Calculated properties

## Y2IrPdC [P4/mmm]
DFT (PBEsol) results
resistivity times mean free path, ρλ (in the basal plane): 22.39 10⁻¹⁶ Ω m²
resistivity times mean free path, ρλ (along c): 8.209 10⁻¹⁶ Ω m²
Poisson's ratio (Hill average): 0.308
longitudinal speed of sound in a polycrystal: 4.908 km/s
transverse speed of sound in a polycrystal: 2.585 km/s
elastic Debye temperature: 326.3 K

## rhombohedral BaRhZn2 [R3m, rhombohedral], on the lattice of BaRhCu2
r2SCAN meta-GGA results
resistivity times mean free path, ρλ (in the basal plane): 16.95 10⁻¹⁶ Ω m²
resistivity times mean free path, ρλ (along c): 38.13 10⁻¹⁶ Ω m²

## BaYPd2Ga2 [P-3m1]
DFT (PBEsol) results
resistivity times mean free path, ρλ (in the basal plane): 11.73 10⁻¹⁶ Ω m²
resistivity times mean free path, ρλ (along c): 25.26 10⁻¹⁶ Ω m²
Poisson's ratio (Hill average): 0.379
longitudinal speed of sound in a polycrystal: 3.497 km/s
transverse speed of sound in a polycrystal: 1.545 km/s
elastic Debye temperature: 183.6 K

## tetragonal Zr2AgCu [P4mm, tetragonal]
r2SCAN meta-GGA results
resistivity times mean free path, ρλ (in the basal plane): 11.38 10⁻¹⁶ Ω m²
resistivity times mean free path, ρλ (along c): 15.12 10⁻¹⁶ Ω m²

## NbCu [P63/mmc]
r2SCAN meta-GGA results
resistivity times mean free path, ρλ (in the basal plane): 25.61 10⁻¹⁶ Ω m²
resistivity times mean free path, ρλ (along c): 27.80 10⁻¹⁶ Ω m²

## tetragonal CoAuSn4 [P4/mmm, tetragonal]
DFT (PBEsol) results
resistivity times mean free path, ρλ (in the basal plane): 15.58 10⁻¹⁶ Ω m²
resistivity times mean free path, ρλ (along c): 13.23 10⁻¹⁶ Ω m²
Poisson's ratio (Hill average): 0.374
longitudinal speed of sound in a polycrystal: 3.623 km/s
transverse speed of sound in a polycrystal: 1.624 km/s
elastic Debye temperature: 195.2 K

## tetragonal MgTiAgIn [P4mm, tetragonal]
SG4 results
resistivity times mean free path, ρλ (in the basal plane): 14.12 10⁻¹⁶ Ω m²
resistivity times mean free path, ρλ (along c): 13.01 10⁻¹⁶ Ω m²

## rhombohedral ordered ScSe0.5Te0.5 [R3m, rhombohedral]
r2SCAN meta-GGA results
resistivity times mean free path, ρλ (in the basal plane): 22.88 10⁻¹⁶ Ω m²
resistivity times mean free path, ρλ (along c): 35.71 10⁻¹⁶ Ω m²

## rhombohedral TaPdS2 [R-3m, rhombohedral]
AM05 results
resistivity times mean free path, ρλ (in the basal plane): 17.46 10⁻¹⁶ Ω m²
resistivity times mean free path, ρλ (along c): 50.93 10⁻¹⁶ Ω m²

## cubic ReO3 [Pm-3m], +0.5% uniaxial strain along [111]
DFT (PBEsol) results
resistivity times mean free path, ρλ (in the basal plane): 13.12 10⁻¹⁶ Ω m²
resistivity times mean free path, ρλ (along c): 12.84 10⁻¹⁶ Ω m²
energy relative to the unstrained cell: 0.202 meV/atom
uniaxial stress, positive in tension: 0.971 GPa

## hcp Al [P63/mmc]
BEEF-vdW results
resistivity times mean free path, ρλ (in the basal plane): 4.992 10⁻¹⁶ Ω m²
resistivity times mean free path, ρλ (along c): 4.460 10⁻¹⁶ Ω m²
energy relative to the fcc structure: 38.62 meV/atom

## tetragonal Sc2PdCu [P4/mmm, tetragonal], on the lattice of Sc2PdAg
r2SCAN meta-GGA results
resistivity times mean free path, ρλ (in the basal plane): 8.189 10⁻¹⁶ Ω m²
resistivity times mean free path, ρλ (along c): 9.215 10⁻¹⁶ Ω m²

## tetragonal CaLa2Zn3 [P4/mmm, tetragonal]
DFT (PBEsol) results
resistivity times mean free path, ρλ (in the basal plane): 17.02 10⁻¹⁶ Ω m²
resistivity times mean free path, ρλ (along c): 18.93 10⁻¹⁶ Ω m²
Poisson's ratio (Hill average): 0.265
longitudinal speed of sound in a polycrystal: 3.703 km/s
transverse speed of sound in a polycrystal: 2.095 km/s
elastic Debye temperature: 238.1 K

## tetragonal BaPtZn2Si [I4mm, tetragonal]
DFT (PBEsol) results
resistivity times mean free path, ρλ (in the basal plane): 16.27 10⁻¹⁶ Ω m²
resistivity times mean free path, ρλ (along c): 17.68 10⁻¹⁶ Ω m²
Poisson's ratio (Hill average): 0.332
longitudinal speed of sound in a polycrystal: 3.833 km/s
transverse speed of sound in a polycrystal: 1.923 km/s
elastic Debye temperature: 236.6 K

## Au3Pt [I4/mmm]
r2SCAN meta-GGA results
resistivity times mean free path, ρλ (in the basal plane): 11.78 10⁻¹⁶ Ω m²
resistivity times mean free path, ρλ (along c): 9.852 10⁻¹⁶ Ω m²

## rhombohedral RuPd [R-3m, rhombohedral]
DFT-LDA results
resistivity times mean free path, ρλ (in the basal plane): 4.776 10⁻¹⁶ Ω m²
resistivity times mean free path, ρλ (along c): 4.346 10⁻¹⁶ Ω m²

## Hf2ZrC2N [I4mm]
DFT (PBEsol) results
resistivity times mean free path, ρλ (in the basal plane): 13.31 10⁻¹⁶ Ω m²
resistivity times mean free path, ρλ (along c): 14.09 10⁻¹⁶ Ω m²
Poisson's ratio (Hill average): 0.196
longitudinal speed of sound in a polycrystal: 6.834 km/s
transverse speed of sound in a polycrystal: 4.201 km/s
elastic Debye temperature: 600.8 K

## trigonal Pd3InCu2 [P-3m1, trigonal]
DFT (PBEsol) results
resistivity times mean free path, ρλ (in the basal plane): 9.271 10⁻¹⁶ Ω m²
resistivity times mean free path, ρλ (along c): 12.16 10⁻¹⁶ Ω m²
Poisson's ratio (Hill average): 0.364
longitudinal speed of sound in a polycrystal: 4.513 km/s
transverse speed of sound in a polycrystal: 2.089 km/s
elastic Debye temperature: 286.0 K

## trigonal BaScMg2In2 [P-3m1, trigonal]
DFT (PBEsol) results
resistivity times mean free path, ρλ (in the basal plane): 15.14 10⁻¹⁶ Ω m²
resistivity times mean free path, ρλ (along c): 36.82 10⁻¹⁶ Ω m²
Poisson's ratio (Hill average): 0.229
longitudinal speed of sound in a polycrystal: 4.037 km/s
transverse speed of sound in a polycrystal: 2.393 km/s
elastic Debye temperature: 260.0 K

## VAgGa2 [P4/mmm]
DFT (PBEsol) results
resistivity times mean free path, ρλ (in the basal plane): 14.59 10⁻¹⁶ Ω m²
resistivity times mean free path, ρλ (along c): 17.26 10⁻¹⁶ Ω m²
Poisson's ratio (Hill average): 0.343
longitudinal speed of sound in a polycrystal: 4.742 km/s
transverse speed of sound in a polycrystal: 2.317 km/s
elastic Debye temperature: 315.6 K

## hexagonal TaZn3 [P-6m2, hexagonal]
DFT (PBEsol) results
resistivity times mean free path, ρλ (in the basal plane): 7.981 10⁻¹⁶ Ω m²
Poisson's ratio (Hill average): 0.352
longitudinal speed of sound in a polycrystal: 4.130 km/s
transverse speed of sound in a polycrystal: 1.974 km/s
elastic Debye temperature: 266.9 K

## YRhAu2 [I4/mmm]
r2SCAN meta-GGA results
resistivity times mean free path, ρλ (in the basal plane): 26.48 10⁻¹⁶ Ω m²
resistivity times mean free path, ρλ (along c): 16.80 10⁻¹⁶ Ω m²

## tetragonal CaPt2Sn [P4/mmm, tetragonal]
r2SCAN meta-GGA results
resistivity times mean free path, ρλ (in the basal plane): 12.61 10⁻¹⁶ Ω m²
resistivity times mean free path, ρλ (along c): 8.549 10⁻¹⁶ Ω m²

## L10 PdCd
r²SCAN+D3(BJ)-ATM results
resistivity times mean free path, ρλ (in the basal plane): 14.50 10⁻¹⁶ Ω m²
resistivity times mean free path, ρλ (along c): 8.348 10⁻¹⁶ Ω m²

## tetragonal Y3In [P4/mmm, tetragonal]
r2SCAN meta-GGA results
resistivity times mean free path, ρλ (in the basal plane): 18.43 10⁻¹⁶ Ω m²

## rhombohedral Zr2PdN [R3m, rhombohedral]
r2SCAN meta-GGA results
resistivity times mean free path, ρλ (in the basal plane): 12.22 10⁻¹⁶ Ω m²
resistivity times mean free path, ρλ (along c): 45.70 10⁻¹⁶ Ω m²

## tetragonal ScPd2Ag [P4/mmm, tetragonal], on the lattice of ScPd2Cu
DFT (PBEsol) results
resistivity times mean free path, ρλ (in the basal plane): 44.13 10⁻¹⁶ Ω m²
resistivity times mean free path, ρλ (along c): 52.02 10⁻¹⁶ Ω m²

## hexagonal ScCdGa [P-6m2, hexagonal], on the lattice of ScAgGa
DFT (PBEsol) results
resistivity times mean free path, ρλ (in the basal plane): 13.31 10⁻¹⁶ Ω m²
resistivity times mean free path, ρλ (along c): 8.584 10⁻¹⁶ Ω m²

## tetragonal Ru2CuAl3 [P4/mmm, tetragonal]
DFT (PBEsol) results
resistivity times mean free path, ρλ (in the basal plane): 10.39 10⁻¹⁶ Ω m²
resistivity times mean free path, ρλ (along c): 22.78 10⁻¹⁶ Ω m²
Poisson's ratio (Hill average): 0.261
longitudinal speed of sound in a polycrystal: 6.600 km/s
transverse speed of sound in a polycrystal: 3.752 km/s
elastic Debye temperature: 526.5 K

## ZrVAl2 [I4/mmm]
r2SCAN meta-GGA results
resistivity times mean free path, ρλ (in the basal plane): 13.37 10⁻¹⁶ Ω m²
resistivity times mean free path, ρλ (along c): 15.31 10⁻¹⁶ Ω m²

## rhombohedral V2InN [R-3m, rhombohedral]
r2SCAN meta-GGA results
resistivity times mean free path, ρλ (in the basal plane): 8.294 10⁻¹⁶ Ω m²
resistivity times mean free path, ρλ (along c): 8.047 10⁻¹⁶ Ω m²

## tetragonal RhB [I41md, tetragonal]
r2SCAN meta-GGA results
resistivity times mean free path, ρλ (in the basal plane): 18.54 10⁻¹⁶ Ω m²
resistivity times mean free path, ρλ (along c): 18.80 10⁻¹⁶ Ω m²